α-cristobalite SiO2(101) with an F coverage of 4.9 nm⁻², ligand transfer F* + Sn(CH3)4 → CH3* + SnF(CH3)3, which hands CH3 to a top Si atom (originally bonded to 3 O and 1 F), surface area of 1.63 nm² per cell by HSE06-D3(BJ)//r2SCAN+rVV10 (remark: r2SCAN+rVV10 missed its lab check on barriers) → activation barrier (from the adsorbed state) 1.87 eV, transition-state energy (relative to the separated reactants) 1.41 eV, reverse barrier (from the adsorbed products) 1.73 eV, overall barrier (largest rise from any state to a later one, desorption included) 1.87 eV
NH2/H-terminated Si(100)-(2×1) (one of each per dimer, all NH2 on the same side of the dimer row), reaction N-H* + SiH3(NiPr2) → N-SiH3* + HNiPr2 (first ligand exchange), in-plane supercell area of 1.18 nm² by HSE06-D3(BJ)//r2SCAN+rVV10 (remark: r2SCAN+rVV10 missed its lab check on barriers) → activation barrier (from the adsorbed state) 0.82 eV, transition-state energy (relative to the separated reactants) 0.31 eV, reverse barrier (from the adsorbed products) 1.28 eV, overall barrier (largest rise from any state to a later one, desorption included) 0.82 eV